Computed values

DFT-r2SCAN gives the tetragonal Sc$_{2}$CuAl(110) surface (space group P4/mmm, #123) (Sc$_{2}$CuAl termination above Sc$_{2}$CuAl) a tensile surface stress averaged over directions of 1.5 N/m.
DFT-r2SCAN predicts that the ThCr2Si2-type BaRu$_{2}$As$_{2}$(101) surface (half a layer of Ba termination above Ru) has a tensile surface stress averaged over directions of 0.9 N/m.
DFT-r2SCAN predicts that the cubic Lu$_{2}$Ta$_{2}$O$_{7}$(110) surface (space group Fd$\bar{3}$m, #227) (half a layer of O termination above half a layer of LuTa, half a layer of O and LuTaO$_{3}$) has a tensile surface stress averaged over directions of 3.4 N/m.
DFT-r2SCAN gives the (0001) surface of YPt2In (space group P63/mmc) (ending in half a plane of In over Pt) a tensile surface stress averaged over directions of 1.0 N/m.